Calculated properties

| Crystal | Space group | System | Functional | Remark | Result |
|---|---|---|---|---|---|
| the reaction N2H4* + O* → NH2NH* + OH* on Ru(10-15) precovered with 8.9 O per nm² | - | 1.35 nm² cell | RPBE//rev-vdW-DF2 | the layer rearranges into a higher form than its reference, and a lower one may exist; the search may have missed a lower arrangement of the layer | reaction barrier referenced to the separately adsorbed reactants 0.38 eV; reverse barrier referenced to the products adsorbed separately 0.54 eV; TS energy shift, covered minus clean surface, gas-referenced 1.00 eV |
| cubic yttria | Ia-3 | fluorine-for-oxygen substitution neighboring hydrogen at an interstitial site (F_O–H_i), charge 0, C1 symmetry, local vibrational mode: the highest of 3 | PBEsol at r²SCAN's lattice | - | ω_harm (80-site cell, 1 k-point) 1189 cm^-1 |
| IrAl | Pm-3m | Br trapped at a vacancy of Al | DFT-r2SCAN | not checked against measurements; the real crystal is probably full of vacancies, unlike this ideal one; the small cell strains the interstitial, raising its energy | log₁₀ cv for 50% Br trapping at 100 °C (cv in vacancies per host atom) -72.6; log₁₀ cv for 50% Br trapping at 400 °C (cv in vacancies per host atom) -40.1; log₁₀ cv for 50% Br trapping at 800 °C (cv in vacancies per host atom) -25.0 |
| amorphous gallium zinc oxide with an atomic Ga:Zn ratio of 1:1 | - | Ga atom (bonded to 4 O; 3.88 Å from the defect) at interstitial H (charge -1; as H on metal; nearest metals Zn at 1.7 Å, Zn at 1.7 Å, Ga at 3.1 Å, Ga at 3.2 Å and Ga at 3.4 Å) | DFT-r2SCAN | such values missed their lab check; a learned potential made the glass; usually not the lowest form at this charge | C_Q(⁷¹Ga) 21.8 MHz; electric field gradient asymmetry parameter 0.80 |
| wurtzite AlN | P63mc | O on N's site next to Zr on Al's site, charge 0, spin 1, about Cs symmetry, nucleus: Zr with 4 N at 2.10 to 2.69 Å and 1 O at 2.21 Å, part of the defect and with the most spin | DFT-HSE06 | hardly checked against measurements for such a metal; the ground state is unsure; much of the isotropic part may be the PAW potential's error; the isotropic part is numerically unsure by about 3 MHz; the orbital term is left out, and may be large; the isotropic part lacks core polarization | A(⁹¹Zr) principal value (smallest in magnitude) 34.4 MHz; ⁹¹Zr hyperfine interaction tensor eigenvalue of second-largest magnitude 54.9 MHz; ⁹¹Zr principal hyperfine coupling constant of largest magnitude 56.0 MHz |
| zinc(II) oxide (ZnO) | - | lead-for-zinc substitution (PbZn), spin magnetic moments of 0 and 1 μB in charge states +2 and +1, respectively | DD-r²SCAN | such values missed their lab check | vertical PL energy, conduction band electron captured by the defect at q = +2 0.98 eV; vertical electron photoionization energy of the defect in charge state +1 2.85 eV; vertical optical emission energy, defect to valence band, charge +1 before capture 0.50 eV; vertical excitation energy from the VBM to the defect level, initial charge state +2 2.37 eV |
| N on O's site with added H near the interface of amorphous Al2O3 on amorphous In3GaZn2O8 | - | 0.1 Å into the amorphous In3GaZn2O8 from interface 1 | DFT-HSE06 | one site in one model; includes a wider rearrangement of the stack; its depth differs with its charge; the passivant doesn't stay bonded at the defect; an unsure charge correction; not checked against measurements | EB, positive when bound, relative to interstitial H 5.3 Å deep in amorphous In3GaZn2O8, EF = E_VBM of amorphous In3GaZn2O8 -1.12 eV |
| argutite (germania) | - | iridium-for-germanium substitution (IrGe), charge 0, spin 1/2, about D2h symmetry, nucleus: O with 2 Ge at 1.88 Å and 1 Ir at 1.94 Å, 1.94 Å from the atom with the most spin, mean of 2 alike | r²SCAN on HSE06 geometries | in a test radical the isotropic part was over 25% off the all-electron value | ¹⁷O isotropic hyperfine coupling constant -12.0 MHz; axial component of the ¹⁷O hyperfine tensor, (A∥ − A_iso)/2 -15.3 MHz |
| adsorbate-free GaAs(110) | - | etch step *GaCl2 + HCl(g) → *GaCl2-Cl + H (on 1 As), where Cl is shared with Ga (HCl splitting its H-Cl bond; once the site has reacted with 2 HCl), in-plane cell area of 1.35 nm² | r²SCAN+rVV10 | not checked against measurements; the molecule first splits at other atoms | Ea from an intermediate 1.07 eV; ΔE‡ measured from the separated reactants -0.11 eV; activation barrier in the backward direction from an intermediate 1.45 eV |
| InN(0001)-2x2 (N adatoms, otherwise H-covered) | - | reaction C2H5* + H* → C2H6(g) (recombinative desorption) at an adatom and the nearest rest atom (N-C2H5 and In-H), surface supercell of 1.30 nm² | RPBE//r²SCAN+rVV10 | not checked against measurements; a structure isn't fully relaxed | net reaction energy to the desorbed, separated products 1.00 eV; energy cost of desorbing the gaseous product from the surface -0.11 eV |
| rhombohedral bismuth(III) selenide | R-3m | chlorine at an interstitial site (Cl_i) | r²SCAN+rVV10 | the guest may have taken a host atom's site | Bader charge of the Cl atom in charge state -1 -0.65 e |
| reaction TaF5* → TaF4* + F* on Si-terminated TaSi2(10-12) precovered with 6.5 CH3 per nm² | - | A = 1.53 nm² | harmonic transition-state theory on optB88-vdW//rev-vdW-DF2 | the same calculation in rev-vdW-DF2 missed its lab check on clean surfaces' barriers; the surface itself rearranges; the layer rearranges into a higher form than its reference, and a lower one may exist; getting through the layer probably has a higher barrier; may be too fast, as any rise to the separated fragments isn't counted | log₁₀ of the forward rate constant kf (s⁻¹) at 200 °C 5.0; log₁₀ of the forward rate constant kf (s⁻¹) at 300 °C 6.1; log₁₀ of the forward rate constant kf (s⁻¹) at 400 °C 6.9; log10 of the reactive sticking coefficient at 300 °C, neglecting site blocking by the layer -5.4 |
| H2 adsorbed on Mo(321) with an I precoverage of 6.3 nm⁻² | - | A = 1.11 nm² | r²SCAN+rVV10//rev-vdW-DF2 | a rough estimate, and no saddle | penetration energy of the molecule through the preadsorbed layer vs. gas phase 0.30 eV |
| OH-covered amorphous HfO2 (6.7 nm⁻²) whose OH was then replaced by Br at 1.7 nm⁻² | - | recoil ejection of HfBr from the surface, HfBr given 16.45 eV along the outward surface normal as one unit, bound by 5 Hf-O bonds, Hf 2.58 Å beneath the top atom, 1.19 nm² cell, T = 0 K, one MD run, leaving fragment counted as the kicked atoms and any ligands that stayed on them, without those that detached | r²SCAN molecular dynamics | may be off, as the trajectory didn't conserve energy well; a learned potential made the glass | force opposing the fragment's departure at 14.8 fs 5.67 eV/Å; force opposing the fragment's departure at 31.3 fs 7.36 eV/Å; force opposing the fragment's departure at 50.8 fs 6.81 eV/Å; force opposing the fragment's departure at 73.3 fs 3.58 eV/Å; force opposing the fragment's departure at 101.78 fs 1.39 eV/Å; force opposing the fragment's departure at 133.28 fs 2.00 eV/Å |
| gaseous SnMe3(CH2SiMe3) | - | name: trimethyl(trimethylsilylmethyl)tin | G0W0@ωB97X-D3(BJ)//ωB97X-D3(BJ) | - | ionization energy of occupied level 1, counted from the highest, degenerate levels grouped 9.5 eV |
| P21/c monoclinic phase of Hf0.5Zr0.5O2 with Na dopants at 6.25% of cation sites and charge-neutralizing O vacancies at 4.69% of sites | - | fully relaxed, single Hf15Zr15Na2O61 SQS | r²SCAN+rVV10 | - | ECN of O 3.4; average length of bonds to O 2.129 Å |
| amorphous indium gallium zinc oxide with an atomic ratio of In:Ga:Zn = 1:1:2 | - | H atom (neighbours Zn at 1.61 Å (which has 3 O), Zn at 1.68 Å (3 O), In at 2.44 Å (4 O); nearest O at 2.87 and 2.92 Å) at an O vacancy holding two H (charge 0; as two H on metals; the missing O was bonded to 1 In, 1 Ga and 2 Zn; nearest metals In at 2.1 Å, Zn at 2.1 Å, Zn at 2.1 Å, Ga at 2.5 Å and Zn at 3.4 Å) | DFT-r2SCAN | such values missed their lab check, which had only other elements; a learned potential made the glass; the sign means little, as η is near 1 | ²H QCC (C_Q) 0.056 MHz; electric field gradient asymmetry parameter 0.90 |
| the aqueous cleavage of the Si-H bond of SiH2(NH2)-H (a cluster model of hydrogen-rich nitride or polysilazane) by OH⁻ | - | 3 further explicit waters, etchant at 1 mol/L, associative path | ωB97M-V/C-PCM//B3LYP-D4 | this method missed its lab check | ΔGRC relative to isolated reactants (T = 25 °C) 33.3 kJ mol⁻¹; ΔG_TS1 relative to the sum of the isolated reactants (Si–O bond making, T = 25 °C) 44.4 kJ mol⁻¹; free-energy difference at 25 °C (first intermediate, an adduct, minus separated reactants) 17.7 kJ mol⁻¹; ΔG(separated reactants → TS2) at 25 °C (H transfer) 34.4 kJ mol⁻¹; G(INT2, adduct) − G(separated reactants) at 25 °C 12.3 kJ mol⁻¹; Gibbs energy ΔG of transition state 3 (silicon–oxygen bond formation) at 25 °C with respect to the reactants at infinite separation 42.3 kJ mol⁻¹ |
| single Hf adatom at an A step (with a square microfacet) of Pt(111) | - | - | transition-state theory on RPBE with PBEsol's prefactor | the same calculation in r2SCAN+rVV10 missed its lab check on barriers; the adatom is metastable, as it's lower once it enters or rearranges the surface | interlayer mass-transport rate per path, hopping mechanism, downward, at 25 °C 8.1e-06 s⁻¹; interlayer mass-transport rate per path, hopping mechanism, downward, at 100 °C 0.025 s⁻¹; interlayer mass-transport rate per path, hopping mechanism, downward, at 250 °C 250 s⁻¹; interlayer mass-transport rate per path, hopping mechanism, downward, at 400 °C 40000 s⁻¹ |
| CH3 adsorbed on Al/Ni-terminated NiAl(110) precovered with 1.2 iPr-amd per nm² | - | 1.64 nm² cell, iPr-amd: N,N'-diisopropylacetamidinate | rev-vdW-DF2 | this method missed its lab check on clean surfaces | ΔE_ads (negative for stable adsorption) -1.59 eV |
| dysprosia (Dy2O3) | Ia-3 | argon at an interstitial site (Ar_i) | r²SCAN with HSE06 band edges | the carriers may be the host's own; a lower state may be missing; the host's gap may be too narrow; the carriers probably lie mostly on the host's atoms; 4f levels left out | acceptor ionization energy (-1/0) 5.21 eV; (-1/0) acceptor level below the conduction band 0.24 eV |
| Si–O bond scission in Si(OH)F2-OSiH3, a molecular model of SiO2, via acidic hydrolysis with H3O⁺ in water | - | with 1 more explicit water and 1 M etchant, adduct-forming associative path | DLPNO-CCSD(T)/CBS//B3LYP-D4 plus ωB97M-V/SMD solvation | this method missed its lab check; the change with temperature is unreliable; with so few waters the barrier may be far off | base-10 logarithm of the per-bond Eyring rate in s⁻¹ at 80 °C and an etchant concentration of 1 mol L⁻¹ -4.1; base-10 logarithm of the per-bond Eyring rate in s⁻¹ at 160 °C and an etchant concentration of 1 mol L⁻¹ -2.5 |
| breaking of the Si-O bond in a cluster model of SiO2, SiF3-OSiH3, on reaction with HF2⁻ in the aqueous phase | - | explicit solvation by 4 further H2O, 1 mol dm⁻³ etchant, associative mechanism as an alternative to the lowest route found | ωB97M-V/SMD//B3LYP-D4 | this method missed its lab check | ΔG‡ at 25 °C (maximum rise in G from the reactants or any prior minimum) 27.7 kJ mol⁻¹ |
| fluorinated bixbyite In2O3(111), with 3.4 F per nm² | - | ligand transfer F* + AlCl(CH3)2 → CH3* + AlFCl(CH3), which hands CH3 to a top In atom (originally bonded to 3 O and 3 F; already with 2 CH3 in place of as many F; already 2.7 Å from its original site), 1.78 nm² cell | r²SCAN+rVV10 | - | r(C-In) at the TS, bond formed 2.24 Å; r(Al-F) at the TS, bond formed 2.03 Å; interatomic Al-C distance in the activated complex (bond cleaved by the reaction) 2.48 Å; F–In separation at the saddle point (shortest of 3 bonds broken in the reaction) 2.24 Å; F–In separation at the saddle point (longest of 3 bonds broken in the reaction) 3.12 Å; lower bound on the imaginary frequency of the transition state 122 cm^-1 |
| the gas-phase ion-pair formation e⁻ + Mo(C6H6)(CO) → Mo(CO)⁻ + C6H6⁺ + e⁻ | - | - | CCSD(T)//ωB97X-D3(BJ) | not checked against measurements; some of this molecule's thresholds have a large triples correction; a ground state's spin is unsure | minimum energy thermochemically required for the reaction at 0 K 11.23 eV |
| adsorbed SiH3CH3 on the mixed Ru/Si-terminated (110) surface of CsCl-type RuSi with a precoverage of 14.4 Si atoms per nm² | - | A = 0.97 nm² | r²SCAN+rVV10//rev-vdW-DF2 | the same calculation in rev-vdW-DF2 missed its lab check on clean surfaces | ΔE_ads (negative for stable adsorption) -0.30 eV |
| additional tin atom in the amorphous Zr2Al2O7 matrix | - | defect charge +2, ensemble average over cells | DD-PBE0 on r²SCAN geometries | not checked against measurements; a learned potential made the glass; a lower path may be missing | barrier for 10 Å migration out of its deepest site 4.21 eV |
| ordered AlSb0.125As0.875 | F-43m | rhenium-for-aluminum substitution (ReAl), ordered alloy, 16e site, first shell of 3 As and 1 Sb atoms, mean neighbour distance 2.49 Å | r²SCAN with HSE06 band edges | spin-orbit coupling matters here, and is left out; less sure for a partly filled d or f shell; a charge may not be stable | (+1/+2) double donor level above the valence band 0.29 eV; (+1/+2) double donor level below the conduction band 1.36 eV |
| Si(100)-(2×1):Br with one Br on each dimer atom | - | etch step (*Si)2SiBr2 + Cl(g) → (*Si)SiBr2Cl + *Si• (Cl• breaking the Si-Si back bond; once the site has reacted with 1 Br2), cell area 1.18 nm² | HSE06-D3(BJ)//r²SCAN+rVV10 | this method missed its lab check on barriers; includes the strain of a crowded layer; its electronic state is in doubt; one ligand starts as a bridge to another atom; other bonds change too; semilocal DFT tends to lower or remove radicals' barriers | intrinsic barrier from the adsorbed state 0.38 eV; activation energy of the reverse reaction 2.05 eV |
| Ti2CN | I41/amd | Zr on Ti's site, an ordered alloy | DFT-r2SCAN | not checked against measurements | dissolution energy of Zr with elemental bulk Zr and Ti as reference states 0.60 eV |
| 4H-silicon carbide | - | beryllium-for-silicon substitution neighboring a titanium-for-silicon substitution (BeSi–TiSi), Si(h) and Si(k) sites, total magnetization 1 μ_B (q = -1) and 0 μ_B (q = -2) | DFT-r2SCAN | such barriers missed their lab check, and real ones can be far lower | classical electron-capture energy barrier from the crossing of the configuration-coordinate curves, initial charge -1 0.57 eV |
| reaction Cu(hfac)(cod)(g) + 1/2 CH3CH2OH(g) → Cu(s) + Hhfac(g) + cod(g) + 1/2 CH3CHO(g) | - | Hhfac: hexafluoroacetylacetone (enol), cod: 1,5-cyclooctadiene, hfac: hexafluoroacetylacetonate | ωB97M-V with measured sublimation enthalpies | this method missed its lab check | reaction enthalpy at 298 K 0.42 eV |